Calculated properties

Calculations on VCr3Rh20 intermetallic [Fmm2, No. 42] with GAM (remark: doubtful: it includes the strain energy of another functional's geometry) yield a ΔE_mix vs. P-62m CrRh5 and P-62m VRh5 of -1.108 meV/atom.